Simulation summary

compound & space group & theory & result \\
\hline
Hf2ZnIn & P4/mmm & r2SCAN & N_5d(E$_{F}$) of Hf in states/(eV·Hf atom) 1.11; N_3d(E$_{F}$) of Zn in states/(eV·Zn atom) 0.012; N_5s(E$_{F}$) of In in states/(eV·In atom) 0.006; N_5p(E$_{F}$) of In in states/(eV·In atom) 0.28 \\
NaH$_{5}$P$_{2}$O$_{6}$ & Cc, No. 9 & r2SCAN & average Bader charge of Na 0.90 e; average Bader charge of H 0.17 e; average Bader charge of P 3.67 e; average Bader charge of O -1.52 e \\
Ba2In2Sb3 & C2/m & r²SCAN+rVV10 & DOS at E$_{F}$ 0.17 per eV per atom \\
SrMgNi & Immm, No. 71 & r2SCAN & DOS at E$_{F}$ 0.40 per eV per atom \\